[r2SCAN] SiC in F-43m, in shear on (001) along [100], other stresses relaxed: min. Si-C distance at max. stress (neighbors defined at zero strain) = 1.82 angstrom, maximum Si–C bond length at peak stress (bonds as defined in the unstrained crystal) = 2.09 angstrom